DFT results

Within DFT-PBEsol, RhPtO4 (space group Cmmm) is found to have an a-axis lattice constant of 6.338 Å, a cell parameter along the b axis of 6.379 Å, a unit-cell edge length c of 3.128 Å, a crystallographic density Dx of 9.507 g/cc, a mean NN distance of 1.960 Å and a distance from rhodium to the closest atom in its first coordination shell of 1.956 Å. cubic Lu2Mn2O7 (space group Fd-3m) was studied in r2SCAN+rVV10, where its hole effective mass (harmonic mean over directions) equals 1.639 m0 and its maximum local spin moment equals 2.559 μ_B. Within DFT-PBE, CdZn4SSe4 (space group R3m) (+1.5% uniaxial strain along [0001]) is found to have an a-axis lattice constant of 4.055 Å, a unit-cell edge length c of 51.03 Å, a crystallographic density Dx of 4.948 g/cc, a mean NN distance of 2.477 Å, a distance from sulfur to the closest atom in its first coordination shell of 2.372 Å and a longest S–X distance (X = first-shell neighbor) of 2.448 Å. ε-FeSi (space group P213) (at 2 GPa) was studied in GW (G0W0@PBE) (remark: doubtful: the step to a band edge, which was taken from another method's bands, may not hold here), where its calculated energy gap equals 0.2 eV. When FeSi (ε, B20, P213) at ambient pressure is measured, the band gap is 0.06 eV. Within hybrid DFT (HSE06), a nanosheet of P2Te2S is found to have a calculated energy gap of 1.1 eV. PdGe2 (space group I4/mcm) was studied in DFT-PBEsol, where its DOS within ~0.2 eV of EF equals 0.405 states/eV per atom and its temperature of fusion (T_fus) equals 552.2 K. Within HSE03, tetragonal barium indium niobate (space group P4/mmm) is found to have a calculated minimum direct energy gap of 2.535 eV. D019 YAl3 (space group P63/mmc) (-2.4% biaxial strain in the (0001) plane) was studied in DFT (r2SCAN) (remark: without LO-TO splitting), where its ω_max(Γ) equals 331 cm⁻¹.